DFT results

compound & symmetry & system & method & remark & result \\
\hline
Cu2Ge3O8 & C2/m & - & HSE06 & not the ground state & atomic volume 10.3 A^3/atom \\
Y$_{3}$AsS$_{2}$ & P$\bar{3}$m1, trigonal & (11$\bar{2}$0) face, 5.9 Å slab & PET-MAD-S 1.6 (machine-learned potential) & - & surface energy σ 1.30 J m⁻² \\